{"compound": "CoMnSe₂", "space_group": "P4̄m2", "system": "2D sheet, N = 3 layers", "method": "rVV10", "remark": "doubtful", "E_vac − EF [eV]": 4.42}
{"compound": "AuPd₈Zn₂", "space_group": "C2/m", "system": "(001) face, d_slab = 5.9 Å", "method": "hybrid DFT (HSE06)", "E_vac − EF [eV]": 4.66}
{"compound": "Cu₂GaZr", "space_group": "P6₃/mmc", "system": "(101̄0) face, d_slab = 10.8 Å", "method": "SG4", "E_vac − EF [eV]": 3.53}
{"compound": "CoLa₂NiO₆", "space_group": "R3̄", "system": "(112̄0) face, d_slab = 10.9 Å", "method": "HSE12s", "remark": "doubtful: this k-mesh is coarse for a metal", "E_vac − EF [eV]": 6.35}
{"compound": "Se₄V₃", "space_group": "C2/m", "system": "(010) face, d_slab = 6.7 Å", "method": "DFT (PBEsol)", "remark": "not the ground state; doubtful", "E_vac − EF [eV]": 4.86}
{"compound": "Te", "space_group": "Pm3̄m", "system": "(110) face, d_slab = 8.9 Å", "method": "DFT (r2SCAN)", "E_vac − EF [eV]": 4.94, "expt.": "Te (phase not stated): work function 4.95 eV (listed as electronic, not thermal, work function)"}
{"compound": "AlRh₂Ta", "space_group": "P4/mmm", "system": "(110) face, d_slab = 6.1 Å", "method": "DFT (LDA)", "E_vac − EF [eV]": 4.66}
{"compound": "IrYb", "system": "(110)-cut slab, roughly 12 angstroms thick", "method": "hybrid DFT (HSE06)", "E_vac − EF [eV]": 3.44}
{"compound": "LaYBC2", "space_group": "I4mm", "system": "(100) surface, 11.2 Å film", "method": "DFT (PBEsol)", "remark": "doubtful: the cells may differ in a second way, such as a distortion that only some of them made, so their differences needn't come from the stated change", "E_vac − EF [eV]": 3.55}
{"compound": "Sr2CaAg6", "space_group": "P6/mmm", "system": "(10-10) surface, 21.2 Å film", "method": "DFT (PBEsol)", "E_vac − EF [eV]": 3.40}
{"compound": "CNO₂Sc₄", "space_group": "I4/mmm", "system": "(100) face, d_slab = 6.7 Å", "method": "hybrid DFT (HSE06)", "E_vac − EF [eV]": 2.03}
{"compound": "InPd₃", "space_group": "P6₃/mmc", "system": "(0001) face, d_slab = 9.1 Å", "method": "HSE12", "E_vac − EF [eV]": 4.74}
{"compound": "CoCu₄Ni", "space_group": "P3m1", "system": "(112̄0) face, d_slab = 3.7 Å", "method": "DFT (PBEsol)", "E_vac − EF [eV]": 4.53}
{"compound": "SrVCoP2", "space_group": "I-4m2", "system": "(100) surface, 5.7 Å film", "method": "WC", "E_vac − EF [eV]": 3.00}
{"compound": "Al₂AuTi₃", "space_group": "Cmmm", "system": "(010) face, d_slab = 5.9 Å", "method": "hybrid DFT (HSE06)", "E_vac − EF [eV]": 4.04}
{"compound": "Mg₂TiZr", "space_group": "P4mm", "system": "(110) face, d_slab = 4.2 Å", "method": "DFT (LDA)", "E_vac − EF [eV]": 3.66}